First-principles data

According to r2SCAN meta-GGA, the Ni$_{5}$ZrSc$_{4}$ (110) surface (P4/mmm, No. 123) (d$_{slab}$ = 6.6 Å) has an average distance from each atom to its closest neighbor of 2.620 Å, a slab thickness between the outermost nuclei of 4.600 Å and a shortest nearest-neighbor distance of 2.511 Å.